When Na at the Zr position (Na_Zr) in ZrTiSn (P4/nmm) (1 in 8) is calculated with PBEsol, the N(E) within ~0.4 eV of EF is 0.986 states/eV per atom. When Si substituting for C (site 5 of 6) in Cr3Ta2NbC6 (P3m1) (1 in 24) is calculated with PBEsol, the N(E) within ~0.4 eV of EF is 0.552 states/eV per atom, the spin polarization P close to the Fermi level is 21.53 %, the total spin moment per cell is 13.44 Bohr magnetons and the maximum site-projected spin moment is 1.502 Bohr magnetons. We ran r²SCAN+SOC on ordered IrGa0.2Al0.8 (P4/mmm) and found that its N(E) within ~0.4 eV of EF is 0.354 states/eV per atom. We ran HSE06 on Y at a substitutional site (Y_Cr) in Cr (Im-3m) (1 in 32) and found that its N(E) within ~0.4 eV of EF is 0.436 states/eV per atom. We ran HSE03 on a neutral Mg-on-As antisite in MgRh6SiAs3 (P-6m2) (33-atom cell) and found that its N(E) within ~0.4 eV of EF is 0.339 states/eV per atom. When a neutral missing In atom (v_In) (6-fold site) in Pd3In2S2 (R-3m) (28-atom cell) is calculated with HSE06, the N(E) within ~0.4 eV of EF is 0.335 states/eV per atom. When As at the Si position (As_Si) in Ca2Pt6Si3 (P31m) (1 in 9) is calculated with r²SCAN+D3(BJ)-ATM, the N(E) within ~0.4 eV of EF is 0.368 states/eV per atom. We ran PBEsol on neutral interstitial N (N_i) in Au8CuGe2 (C2/m) (33-atom cell) and found that its N(E) within ~0.4 eV of EF is 0.308 states/eV per atom.